DFT results

hexagonal Bi₅TiLa₃ [P6₃/mcm]
functional: r2SCAN+rVV10
La 5d partial density of states at the Fermi level per eV per La atom: 0.22
La 4f partial density of states at the Fermi level per eV per La atom: 0.076
Ti 3d partial density of states at the Fermi level per eV per Ti atom: 0.60
Bi 6s partial density of states at the Fermi level per eV per Bi atom: 0.009
Bi 6p partial density of states at the Fermi level per eV per Bi atom: 0.27